DFT results

Interstitial Cu at the (110) antiphase boundary in cubic GaP in F-43m (with an in-plane translation away from the ideal structure, q = +1) was studied in r2SCAN (VASP) (remark: not checked against measurements), where its defect–fault interaction energy at the energetically preferred fault site, negative if attractive equals -0.011 eV and its minimum segregation energy among sites near the fault, negative if attractive equals -0.022 eV. Within rev-vdW-DF2, HBr on Mo(321) is found to have a zero-point energy change on adsorption (ΔZPE) of 0.02 eV, a net Bader charge of the adsorbate of -0.09 e, a ΔΦ (after minus before adsorption) at one adsorbate per 1.11 nm² of -0.50 eV and a highest-frequency harmonic mode of the adsorbate of 1891 1/cm. Within DFT (r2SCAN), an O atom (bonded to 1 In and 2 Ga; to 1 In and 3 Ga without the defect; 3.27 Å from the defect) at interstitial H (charge +1; as a hydroxyl; nearest metals Ga at 2.6 Å, Zn at 2.6 Å, Ga at 2.6 Å, Ga at 2.9 Å and Ga at 3.3 Å) in amorphous InGaZnO_x (In/Ga/Zn molar ratio 2/3/1) (remark: not checked against measurements; a learned potential made the glass; without the cell's charged background, about 0.2 eV higher per unit of positive charge; with the core hole its sign may differ) is found to have a ΔEB(O 1s, initial state) with respect to the pristine-film O average of -0.07 eV and an O 1s binding energy shift in the initial-state approximation, relative to the same atom without the defect of 0.19 eV. Pb on La's site in hexagonal La2O3 in P-3m1 was studied in G₀W₀@r2SCAN + r2SCAN relaxation energies (remark: spin-orbit coupling matters here, and is left out; r2SCAN misplaces the host's 4f levels; the host's gap may be too narrow; not converged with the cell's size; not checked against measurements), where its (+/−) defect level above the top of the valence band equals 1.68 eV. Within r2SCAN on r2SCAN+rVV10 geometries, an O atom (in CH2O; bonded to C, and to Si of the surface; accepting an H bond from N) of reacted HCHO (turned into CH4NO (with NH2 from the slab, on Si)) on β-Si3N4(0001) surface with 6.0 NH2 and 6.0 NH groups per nm² (coverage 0.67 × 10¹⁴ cm⁻²) (remark: other products may be lower) is found to have a ground-state Bader charge of O of -1.40 e, a Bader atomic charge q(O) in the core-hole final state, hole charge counted of -0.81 e and an extra electrons in the adsorbate's Bader volumes with the core hole relative to the ground state (overestimate of charge transfer) of 0.36. Within r2SCAN ΔSCF, an O atom (neighbours Zn at 1.89 Å (which has 3 O), Zn at 1.98 Å (4 O), Zn at 2.06 Å (4 O), Zn at 2.17 Å (3 O); 3.3 Å from the defect) at an O vacancy holding one H (charge -1; as H on metal; the missing O was bonded to 4 Zn; nearest metals Zn at 1.7 Å, Zn at 2.1 Å, Zn at 2.2 Å, Zn at 2.7 Å and Ga at 3.1 Å) in amorphous Ga-Zn oxide (Ga:Zn = 1:5) (remark: not checked against measurements; a learned potential made the glass; it may ionize in a larger cell; metals trap two of the electrons, and in HSE06 such forms are almost never as stable as charge +1; without the cell's charged background, about 0.2 eV higher per unit of positive charge) is found to have a ΔEB(O 1s) with respect to the pristine-film O average of -0.54 eV. wurtzite AlN with 8.33% of the anions replaced by P (Al48P4N44 periodic cell, no epitaxial constraint, relaxed lattice) was studied in hybrid DFT (HSE06), where its vL along c at constant D equals 10.94 km/s. O vacancy with added H near the amorphous Al2O3/amorphous InGaZnO4 interface (6.6 Å into the a-InGaZnO4 from interface 2) was studied in DFT (r2SCAN) (remark: one site in one model; a lower structure may be missing; the passivant doesn't stay bonded at the defect; includes a wider rearrangement of the stack; not checked against measurements), where its binding energy Eb referenced to an isolated H atom, positive for a bound state, with the defect charge unchanged at +2 equals 1.92 eV, its detachment energy of hydrogen as a free atom when the Fermi level lies at the valence band edge of amorphous InGaZnO4 equals 4.59 eV, its binding energy of H relative to a free H atom (positive if bound), Fermi level at midgap of amorphous InGaZnO4 equals 3.83 eV and its H binding energy with EF at the conduction band edge of a-InGaZnO4 (free-atom reference, positive = bound) equals 3.08 eV. Within ωB97M-V/SMD//B3LYP-D4, water attack on cluster-modeled SiGe (Si(GeH3)F2-GeH3) with Si-Ge bond rupture in aqueous solution (associative reaction in pure water with 3 more waters included explicitly) (remark: this method missed its lab check) is found to have an electronic complexation energy (reactant complex minus separated reactants) of -28.1 kJ mol⁻¹, an electronic energy of TS1 (Si–O bond formation and 2 H transfers) relative to the separated reactants of 3.6 kJ mol⁻¹, a relative electronic energy of the first intermediate (adduct, separated reactants = 0) of -23.4 kJ mol⁻¹, an electronic energy of TS2 (Si-Ge bond cleavage) relative to the separated reactants of 17.0 kJ mol⁻¹, a ΔE_elec of INT2 (bond broken, new group on the center) vs. separated reactants of 11.1 kJ mol⁻¹ and a third transition-state electronic energy for 2 hydrogen transfers, referenced to infinitely separated reactants of 16.5 kJ mol⁻¹. Within PBE0-D3(BJ), the gas-phase reaction CrO2(OEt)2 → CrO2(OEt) + OEt (remark: not checked against measurements) is found to have a bond dissociation enthalpy (BDE) at 298 K of 277.8 kJ mol⁻¹ and a molar reaction entropy Δ_rS_m at 298 K and 1 bar of 213 J/(mol K). Pd_6 cluster on α-cristobalite SiO2(101) with 4.9 single silanols per nm² (lowest-energy geometry found, no chemical reaction with the support) was studied in r2SCAN+rVV10 (remark: this method missed its lab check; may include a change of the surface itself), where its Eb/n relative to isolated adatoms (positive = attractive) equals 1.04 eV, its Eb = (E_slab + n E_atom − E_cluster/slab)/n equals 2.50 eV and its splitting energy into 4-atom + 2-atom adsorbed clusters equals 2.28 eV. Within PBEsol on r2SCAN geometries, vacancy-assisted Cu migration in cubic NbC in Fm-3m (replacing carbon, with a carbon-site vacancy as its partner) (remark: the same calculation in r2SCAN missed its lab check; the ideal crystal is unstable in this method) is found to have an activation energy for diffusion with a frozen-in vacancy concentration of 2.75 eV. A Ti dopant on a C site (TiC) in 3C-SiC (best-case growth conditions for incorporation, μ_Ti = -1.56 eV and μ_C = -0.54 eV with the elemental standard states as zero) was studied in r2SCAN with HSE06 band edges (remark: not checked against measurements), where its defect formation energy at the valence band maximum (q = +2) equals 4.64 eV, its defect formation energy at the valence band maximum (q = -1) equals 11.29 eV and its formation energy ΔEf with the Fermi level at the center of the bandgap equals 6.87 eV. an extra Cu atom in organosilicate glass (SiCOH) with one methyl group to three Si (q = -1, average of the lowest-energy sites of the cells) was studied in DFT (r2SCAN) (remark: the glass is a bond-switching model), where its Bader effective charge of Cu, positive for electron loss equals 0.17 e and its net spin magnetization equals 0 μB. Within ωB97M-V/C-PCM//B3LYP-D4, the aqueous reaction HCl + [Si(OH)3(OIn(OH)3)]⁻ → Si(OH)4 + [InCl(OH)3]⁻ (undissociated molecules at 1 mol/L in pure water, no explicit solvent) (remark: checked against only a few measurements) is found to have a ΔrG(25 °C) of -75.6 kJ mol⁻¹. Within DFT (r2SCAN), HfO2 (Pca2₁) doped with Zr at 75% of the cation sublattice (fully relaxed, one Zr24Hf8O64 SQS, lowest unconstrained polarization switching pathway found for 32 f.u.) (remark: not checked against measurements; its saddle is one of uniform reversal) is found to have a ferroelectric switching barrier of 50.2 meV per formula unit. Within LAK on r2SCAN geometries, an O atom (bonded to 2 In and 1 Ga at 1.82 to 2.29 Å) in amorphous InGaZnO_x (In/Ga/Zn molar ratio 2/2/1) (melt-quench model no. 7, without defects) (remark: such values missed their lab check; a learned potential made the glass) is found to have a ¹⁷O quadrupolar coupling constant C_Q of -3.66 MHz. Within r2SCAN+rVV10, layered hexagonal (held flat) AlN with Ca on 8.33% of the cation sites and Si on 8.33% of the cation sites (clamped to the wurtzite phase's (0001) plane at -2% biaxial strain, one quasi-random Al40Ca4Si4N48 cell) is found to have a V per cation of 19.18 Å³, a c-to-a ratio of 1.519 and a mean of the two in-plane normal stresses (positive in tension) of -44.2 GPa. Within hybrid DFT (HSE06), an O vacancy near the o-Hf0.5Zr0.5O2(100)/a-SiO2 interface (interface 2, depth 5.8 Å into a-SiO2, 2 silicon neighbors) (remark: one site in one model; a metastable level; this method missed its lab check) is found to have a vertical level above valence band of orthorhombic Hf0.5Zr0.5O2 (charge +2 to +1) of 4.45 eV, a relaxation energy after the vertical transition from charge +2 to +1 of 3.21 eV and a ΔQ (+2/+1) of 8.1 amu^½ Å. the conversion of Si2H6* and Cl* into SiH3SiH2* and HCl* over the silicon-terminated (10-11) facet of hexagonal MoSi2 was studied in harmonic transition-state theory on rev-vdW-DF2 (remark: this method missed its lab check on barriers), where its base-10 logarithm of the per-site forward rate constant in s⁻¹ at 200 °C and unit coverages equals -5.0, its base-10 logarithm of the per-site forward rate constant in s⁻¹ at 300 °C and unit coverages equals -2.0 and its base-10 logarithm of the per-site forward rate constant in s⁻¹ at 400 °C and unit coverages equals 0.2. The reaction Hf(NMe2)4 → C8H23HfN4* + H* (by C-H scission; Hf(NMe2)4 = tetrakis(dimethylamido)hafnium) at a full inhibitor layer of butylamine (bound by BuNH2 → C4H10N* + ½ H2; 6.1 per nm²) on pristine W(110) (1.48 nm² supercell) was studied in optB88-vdW//r2SCAN+rVV10 (remark: not checked against measurements; from a constrained structure, not a true saddle; the inhibitors move aside, over an unknown barrier), where its ETS relative to the separated reactants equals 6.46 eV, its ETS − EIS, with the adsorbed state as initial state (IS) equals 7.24 eV and its transition-state energy difference between the inhibited and uninhibited surfaces (inhibited − uninhibited, each at its best site) equals 9.38 eV. An O atom (bonded to 4 In at 2.15 to 2.23 Å) in amorphous InGaZnO_x (In/Ga/Zn molar ratio 3/1/1) (melt-quench model no. 4, without defects) was studied in HSE06 on r2SCAN geometries (remark: such values missed their lab check; a learned potential made the glass), where its ¹⁷O quadrupolar coupling constant C_Q equals 2.06 MHz. atomic fluorine adsorbed on the AlN(10-10) surface with one OH on each topmost Al atom and one H on each topmost N atom (coverage of 1.08 × 10¹⁴ cm⁻²) was studied in r2SCAN+rVV10 (remark: the surface is metastable, as it has a lower form; a bond of the surface opens), where its E_def,surf equals 3.98 eV, its interaction energy of adsorbate and substrate frozen in their adsorbed geometries equals -6.18 eV, its ΔEc,nl on adsorption (nonlocal dispersion term) equals -0.09 eV, its ΔE_ZPE on adsorption equals 0.06 eV and its largest harmonic wavenumber of the adsorbed species equals 649 1/cm. A Te dopant on an O site (TeO) in baddeleyite (ZrO2) (charge 0, on the O site with 3 Zr at 2.05 to 2.16 Å, atom: Zr with 6 O at 2.04 to 2.42 Å and 1 Te at 2.61 Å, 2.6 Å from the defect) was studied in PBEsol ΔSCF on r2SCAN geometries (remark: such values missed their lab check, which had only other elements), where its Zr 3d core-level binding energy shift from the defect-free crystal equals -0.65 eV.